DFT results

We ran r2SCAN meta-GGA on Fe2MnGe in No. 225 and found that its plasma frequency ωp is 2.82 eV, its square root of the mean-square Fermi velocity is 2.50 ×10⁵ m/s and its interconnect figure of merit ρλ is 19.1 ×10⁻¹⁶ Ω m².

When Fe2Pd9Au in No. 123 is calculated with r2SCAN meta-GGA, the calculated electronic band gap Eg with SOC included is 0.00 eV.

We ran r2SCAN meta-GGA on TaRh2Zn in No. 139 and found that its Fermi-level density of states is 0.28 per eV per atom.

We ran r2SCAN meta-GGA on Ti3Ni4Ga2 in P-3m1 and found that its resistivity–mean free path product along the worst axis is 22.0 ×10⁻¹⁶ Ω m².

When La6HfO12 in No. 148 is calculated with r2SCAN meta-GGA, the avg. Bader charge (La) is 2.14 e, the avg. Bader charge (Hf) is 2.69 e and the avg. Bader charge (O) is -1.30 e.

When the 99Ru Mössbauer parameters of BiRuS in No. 14 is calculated with r2SCAN meta-GGA, the Ru isomer shift relative to Ru metal is -0.54 mm/s, the electric quadrupole interaction parameter eQV_zz for ruthenium is -0.48 mm/s, the Ru-site Vzz is -6.22 ×10²¹ V/m² and the EFG asymmetry parameter η at the Ru site is 0.15.

When CsKVCl6 in No. 8 is calculated with r2SCAN+U+rVV10, the effective density of states in the valence band at 300 K is 7.1e+19 per cm³, the spacing between the uppermost valence band and the next one of like spin is 0.45 eV and the energy separation between the spin-up and spin-down valence-band maxima is 0.48 eV.

We ran r2SCAN+rVV10 on NiIrSe4 in No. 12 and found that its net magnetic moment μ is 0.00 μ_B/atom.

We ran r2SCAN meta-GGA on La2MgRh4P3 in No. 115 and found that its heat of formation is -1.11 eV/atom.

When C12H16N3O2 in No. 15 is calculated with r2SCAN+rVV10, the n-type DOS effective mass is 6.5 mₑ, the electron effective density of states (Nc) at 300 K is 4.2e+20 per cm³, the E(next same-spin CB) − E(lowest CB) is 0.00 eV, the spin splitting between the conduction band edges is 0.51 eV, the effective hole mass is 32 mₑ and the hole DOS mass mdh is 11 mₑ.

We ran r2SCAN meta-GGA on Rh2Pt2Zn in No. 12 and found that its resistivity–mean free path product along the worst axis is 14.8 ×10⁻¹⁶ Ω m².

We ran r2SCAN meta-GGA on ScNi2Au in No. 123 and found that its unscreened plasma energy of the conduction electrons is 2.78 eV, its lowest unscreened intraband plasma energy over electric-field directions is 2.48 eV, its first (lowest) plasmon energy is 6.45 eV, its interband absorption edge is 0.51 eV, its plasmonic quality factor −ε1/ε2 at 633 nm is 0.19 and its solar energy absorption of an opaque layer is 38 %.

When BaCoTe2O8 in C2/m is calculated with r2SCAN+U, the magnetic transition temperature (MFA) is 12 K and the Weiss constant θ is -11 K.

We ran r2SCAN shifted to the HSE06 gap on TlCuZrSeS2 in No. 63 and found that its calculated blueshift of the absorption onset from the bandgap is 0.19 eV, its photon energy hν at the 10 per micron onset of direct absorption is 2.50 eV, its direct absorption coefficient at 589 nm is 6.7 per μm and its photovoltaic efficiency limit of a 0.5 μm film from direct optical transitions is 26.8 %.

We ran r2SCAN meta-GGA on CuAlTiS4 in Imma and found that its Im ε_inter at ħω = 0.5 eV is 6.0, its Im ε_inter at ħω = 0.75 eV is 5.6, its Im ε_inter at ħω = 1 eV is 5.9, its Im ε_inter at ħω = 1.25 eV is 10, its Im ε_inter at ħω = 1.5 eV is 14 and its Im ε_inter at ħω = 2 eV is 8.5.

When LaCu2GeSi in I4mm is calculated with r2SCAN meta-GGA, the unscreened plasma energy of the conduction electrons is 5.02 eV, the lowest unscreened intraband plasma energy over electric-field directions is 4.94 eV, the first (lowest) plasmon energy is 14.83 eV, the solar energy absorption of an opaque layer is 47 %, the visible light transmittance of a 10 nm film is 28 % and the spectral width of the indefinite-permittivity range is 0.00 eV.